First-principles data

We ran r2SCAN on a (101) slab of MnP-type ZrTe and found that its hydrogen adsorption energy calculated with the r²SCAN functional is -1.16 eV.